Computed values

With DD-PBE0 on HSE06 geometries, we obtain for vanadium at an interstitial site in c-Si (charge +1, spin 2, about D2d symmetry, nucleus: Si with 4 Si at 2.33 to 2.35 Å, 4.81 Å from the atom with the most spin, mean of 4 alike) (remark: the ground state is unsure; the isotropic part lacks core polarization) an isotropic ²⁹Si hyperfine coupling a of -5.21 MHz and an axial ²⁹Si hyperfine coupling b (A∥ = a + 2b) of -0.40 MHz.